First-principles data

We ran PBE on InGaN2 (P3m1) (-4.5% uniaxial strain along [1-100]) and found that its elastic strain energy is 16.49 meV/atom and its uniaxial tensile stress (negative in compression) is -8.235 GPa.
When Ni3Cu3Sn2 (#6) (+3% (001) biaxial strain, out-of-plane dimension fixed) is calculated with PET-OMat-S (machine-learned potential), the elastic strain energy is 21.44 meV/atom and the mean in-plane stress σ∥ (positive = tensile) is 7.706 GPa.
We ran LDA on Mg2ZnCl6 (#12) (+2% (100) biaxial strain, out-of-plane dimension fixed) and found that its elastic strain energy is 3.263 meV/atom and its mean in-plane stress σ∥ (positive = tensile) is 1.213 GPa.
When zinc blende InBi ((110) in-plane biaxial strain of -2.4%) is calculated with optB88-vdW, the elastic strain energy is 6.986 meV/atom and the mean in-plane stress σ∥ (positive = tensile) is -1.209 GPa.
We ran SevenNet-l3i5 (machine-learned potential) on low quartz (SiO2) (-2% axial strain in the [0001] direction) and found that its elastic strain energy is 1.442 meV/atom and its uniaxial tensile stress (negative in compression) is -1.703 GPa.
When NaLiIr2O4 (#10) ((010) in-plane biaxial strain of -2.4%) is calculated with PBE, the elastic strain energy is 9.533 meV/atom and the mean in-plane stress σ∥ (positive = tensile) is -5.869 GPa.
When B2 NiAl (#221) (+1.6% (111) biaxial strain, out-of-plane dimension fixed) is calculated with EAM (force field), the elastic strain energy is 6.861 meV/atom and the mean in-plane stress σ∥ (positive = tensile) is 5.823 GPa.
When ferruccite (NaBF4) (under +2.4% shear between [010] and [001]) is calculated with LDA, the elastic strain energy is 0.385 meV/atom and the shear stress σs is 0.478 GPa.
When Ba2TiSnO6 (#25) (+1% axial strain in the [001] direction) is calculated with PET-OMat-S (machine-learned potential), the elastic strain energy is 0.581 meV/atom and the uniaxial tensile stress (negative in compression) is 1.304 GPa.
We ran PBE on ScGeSbTe4 (#119) ((001) in-plane biaxial strain of -0.75%) (remark: doubtful) and found that its elastic strain energy is 1.525 meV/atom.
We ran SevenNet-0 (machine-learned potential) on tetragonal Ru2Ge3 ((001) in-plane biaxial strain of -0.75%) and found that its elastic strain energy is 0.876 meV/atom and its mean in-plane stress σ∥ (positive = tensile) is -1.124 GPa.
When CsSrCl3 (#8) (uniaxially strained by +1.5% along [100], zero transverse strain) is calculated with PBEsol, the elastic strain energy is 0.591 meV/atom and the uniaxial tensile stress (negative in compression) is 0.483 GPa.
When WSn3O8 (Pmmm) (+0.5% biaxial strain in the (100) plane) is calculated with PET-OMAD-S (machine-learned potential), the elastic strain energy is 0.521 meV/atom and the mean in-plane stress σ∥ (positive = tensile) is 1.378 GPa.
We ran GFN1-xTB (tight binding) on Ge5Si3 (#156) (+2.4% (0001) biaxial strain, out-of-plane dimension fixed) and found that its elastic strain energy is 13.94 meV/atom and its mean in-plane stress σ∥ (positive = tensile) is 3.692 GPa.
When SrTiO3 (#74) (-1.5% axial strain in the [100] direction) is calculated with CHGNet 0.3.0 (machine-learned potential), the elastic strain energy is 1.836 meV/atom and the uniaxial tensile stress (negative in compression) is -3.209 GPa.
When 4H-Ge ((10-10) in-plane biaxial strain of +2.25%) is calculated with MS2, the elastic strain energy is 11.22 meV/atom and the mean in-plane stress σ∥ (positive = tensile) is 3.297 GPa.